Simulation summary

| formula | space group | system | method | remark | result |
|---|---|---|---|---|---|
| Ca25Mg2O27 | R-3m | - | r2SCAN+rVV10 | - | ΔE_f -3.23 eV atom⁻¹ |
| ordered ReTe0.5Se1.5 | P-1 | interstitial H (H_i) | r2SCAN+rVV10, against HSE06's band edges | - | defect donor level below the conduction band edge 0.37 eV; H_i acceptor level above the VBM 1.01 eV; depth ΔE of the deepest defect level from the closer of E_c and E_v 0.37 eV |
| ScPt3Ge | P4mm | (001) facet | r2SCAN | on the ScPt side of (001), nearest to Pt | r2SCAN energy of CH4 fragments coadsorbed on neighboring sites -1.02 eV |
| marcasite-type osmium diantimonide | - | (010) facet | r2SCAN+rVV10 | - | work function φ 4.89 eV |
| ThTeF2 | P2_1/m | (100) facet | r2SCAN+rVV10 | - | E_vac − E_VBM (semilocal DFT) 4.74 eV; electron affinity (semilocal DFT) 2.98 eV |
| Rh6Ge4Bi | P-6m2 | - | PBE | - | ΔE_f -0.44 eV atom⁻¹ |
| threefold-coordinated oxygen vacancy in polar HfO2 at Δμ(O) = −1.5 eV | - | - | VASP (PBEsol, Makov-Payne) | - | relaxation energy (1st e⁻) 1.01 eV; optical depth of the first trapped electron 2.86 eV; U_eff 0.431 eV; binding energy E_b 0.000 eV |
| TmIr2P2 | P4/nmm | - | r2SCAN | 4f moments left out | magnetic moment 0.00 μB/atom |